Computed values

Task: estimate the r²SCAN on HSE06 geometries result for substitutional C on the N site next to substitutional Ge on the Al site (C_N–Ge_Al) in wurtzite AlN (charge -1, spin 1/2, about Cs symmetry, nucleus: N with 3 Al at 1.86 to 1.87 Å and 1 Ge at 2.05 Å, 2.05 Å from the atom with the most spin) (remark: this charge is never the stable one; in a test radical the isotropic part was over 25% off the all-electron value).
Answer: isotropic ¹⁴N hfcc 66.7 MHz and dipolar hyperfine coupling T of ¹⁴N (A∥ = A_iso + 2T) 5.35 MHz